Q: What does B3LYP-D4/C-PCM with no outer waters give for the aqueous species Pd(C2H3N3)2(H2O)2²⁺ (square planar, singlet, ligand bound by 2 ring N, protonated at ring N ×2; ligand, in any protonation state: 1,2,4-triazole)?
A: The maximum harmonic frequency ω_max is 3782 1/cm.

Task: estimate the B3LYP-D4/C-PCM with no outer waters result for the aqueous species Ce(SO4)(H2O)7²⁺ (tricapped trigonal prismatic, singlet, ligand bound by 2 sulfuryl O; ligand, in any protonation state: sulfate).
Answer: maximum harmonic frequency ω_max 3826 1/cm

Task: estimate the B3LYP-D4/C-PCM with no outer waters result for [Ca(C4H4O6)(OH)(H2O)4]⁻ in aqueous solution (distorted octahedral, singlet, ligand bound by 1 carboxyl O, protonated at alcohol O ×2; ligand, in any protonation state: L-tartrate).
Answer: maximum harmonic frequency ω_max 3877 1/cm